Simulation summary

one Cl2 molecule on free-standing monolayer h-BN with a ten-atom hole (two fused rings) whose 8 rim atoms each carry one H, the relaxed defect's two sides differ, and one is called the upper, in its well within the opening
functional: HSE06-D3(BJ) on r²SCAN+rVV10 geometries
remark: the molecule can also react with the sheet
calculated E<sub>g</sub> at Γ (94-atom periodic sheet): 2.77 eV